Simulation summary

## CuNi3 (space group R-3m, no. 166), (11-20)-oriented surface, 6.2 Å film
HSE06 results
calculated band-gap energy: 0.00 eV